DFT results

We ran r2SCAN+U on zinc chromite (ZnCr$_2$O$_4$) in #227 (remark: without scattering by spins) and found that its lattice thermal conductivity along a at 300 K by the Boltzmann equation in r2SCAN+U is 46.54 W/(m K), its lattice thermal conductivity along b at 300 K by the Boltzmann equation in r2SCAN+U is 46.54 W/(m K), its lattice thermal conductivity along c at 300 K by the Boltzmann equation in r2SCAN+U is 46.54 W/(m K), its lattice thermal conductivity in its best direction at 300 K by the Boltzmann equation in r2SCAN+U is 46.54 W/(m K) and its mean lattice thermal conductivity with one isotope of each element at 300 K by the Boltzmann equation in r2SCAN+U is 48.01 W/(m K).

We ran r2SCAN+U on LiO$_4$SiV in #63 (remark: without scattering by spins) and found that its lattice thermal conductivity along a at 300 K by the Boltzmann equation in r2SCAN+U is 17.90 W/(m K), its lattice thermal conductivity along b at 300 K by the Boltzmann equation in r2SCAN+U is 18.92 W/(m K), its lattice thermal conductivity along c at 300 K by the Boltzmann equation in r2SCAN+U is 18.25 W/(m K), its lattice thermal conductivity in its best direction at 300 K by the Boltzmann equation in r2SCAN+U is 18.92 W/(m K) and its mean lattice thermal conductivity with one isotope of each element at 300 K by the Boltzmann equation in r2SCAN+U is 18.45 W/(m K).

When Al$_2$Ga$_2$O$_9$Sb$_2$ in #55 is calculated with r2SCAN+U, the lattice thermal conductivity along a at 300 K by the Boltzmann equation in r2SCAN+U is 8.45 W/(m K), the lattice thermal conductivity along b at 300 K by the Boltzmann equation in r2SCAN+U is 9.22 W/(m K), the lattice thermal conductivity along c at 300 K by the Boltzmann equation in r2SCAN+U is 12.23 W/(m K), the lattice thermal conductivity in its best direction at 300 K by the Boltzmann equation in r2SCAN+U is 12.23 W/(m K), the free path beyond which half of the heat is carried at 300 K by the Boltzmann equation in r2SCAN+U is 116.8 nm and the mean lattice thermal conductivity with one isotope of each element at 300 K by the Boltzmann equation in r2SCAN+U is 10.05 W/(m K).

We ran r2SCAN+U on CrO$_7$P$_2$Tl in #14 (remark: without scattering by spins) and found that its lattice thermal conductivity along a at 300 K by the Boltzmann equation in r2SCAN+U is 1.25 W/(m K), its lattice thermal conductivity along b at 300 K by the Boltzmann equation in r2SCAN+U is 1.37 W/(m K), its lattice thermal conductivity along c at 300 K by the Boltzmann equation in r2SCAN+U is 1.61 W/(m K), its lattice thermal conductivity in its best direction at 300 K by the Boltzmann equation in r2SCAN+U is 1.61 W/(m K) and its mean lattice thermal conductivity with one isotope of each element at 300 K by the Boltzmann equation in r2SCAN+U is 1.41 W/(m K).

We ran r2SCAN+U on vanadium fluorophosphate (V(PO$_4$)F) in #15 (remark: without scattering by spins) and found that its lattice thermal conductivity along a at 300 K by the Boltzmann equation in r2SCAN+U is 12.04 W/(m K), its lattice thermal conductivity along b at 300 K by the Boltzmann equation in r2SCAN+U is 4.94 W/(m K), its lattice thermal conductivity along c at 300 K by the Boltzmann equation in r2SCAN+U is 10.85 W/(m K), its lattice thermal conductivity in its best direction at 300 K by the Boltzmann equation in r2SCAN+U is 12.09 W/(m K) and its mean lattice thermal conductivity with one isotope of each element at 300 K by the Boltzmann equation in r2SCAN+U is 9.05 W/(m K).

We ran r2SCAN+U on Mg2GeO4 in Pnma and found that its lattice thermal conductivity along a at 300 K by the Boltzmann equation in r2SCAN+U is 5.31 W/(m K), its lattice thermal conductivity along b at 300 K by the Boltzmann equation in r2SCAN+U is 9.03 W/(m K), its lattice thermal conductivity along c at 300 K by the Boltzmann equation in r2SCAN+U is 9.83 W/(m K), its lattice thermal conductivity in its best direction at 300 K by the Boltzmann equation in r2SCAN+U is 9.83 W/(m K), its free path beyond which half of the heat is carried at 300 K by the Boltzmann equation in r2SCAN+U is 34.3 nm and its mean lattice thermal conductivity with one isotope of each element at 300 K by the Boltzmann equation in r2SCAN+U is 8.28 W/(m K).

We ran r2SCAN+U on kagome-staircase nickel orthovanadate (remark: without scattering by spins) and found that its lattice thermal conductivity along a at 300 K by the Boltzmann equation in r2SCAN+U is 12.93 W/(m K), its lattice thermal conductivity along b at 300 K by the Boltzmann equation in r2SCAN+U is 10.59 W/(m K), its lattice thermal conductivity along c at 300 K by the Boltzmann equation in r2SCAN+U is 13.94 W/(m K), its lattice thermal conductivity in its best direction at 300 K by the Boltzmann equation in r2SCAN+U is 13.94 W/(m K) and its mean lattice thermal conductivity with one isotope of each element at 300 K by the Boltzmann equation in r2SCAN+U is 12.59 W/(m K).

We ran r2SCAN+U on alpha-manganese orthogermanate (remark: without scattering by spins) and found that its lattice thermal conductivity along a at 300 K by the Boltzmann equation in r2SCAN+U is 2.31 W/(m K), its lattice thermal conductivity along b at 300 K by the Boltzmann equation in r2SCAN+U is 4.44 W/(m K), its lattice thermal conductivity along c at 300 K by the Boltzmann equation in r2SCAN+U is 4.69 W/(m K), its lattice thermal conductivity in its best direction at 300 K by the Boltzmann equation in r2SCAN+U is 4.69 W/(m K) and its mean lattice thermal conductivity with one isotope of each element at 300 K by the Boltzmann equation in r2SCAN+U is 3.85 W/(m K).